DFT results

compound & case & method & remark & shortest bond from adsorbate Ru to surface Ru [Å] & longest Ru-C bond length within the adsorbate [Å] & longest C-C bond length within the adsorbate [Å] \\
\hline
cyclo-CH$_{2}$CHCHCHCHCH–Ru adsorbed on Ru(10$\bar{1}$5) with 13.3 O per nm² preadsorbed & slab cell with a surface area of 1.35 nm² & rev-vdW-DF2 & the search may have missed a lower arrangement of the layer & 2.60 & 2.25 & 1.52 \\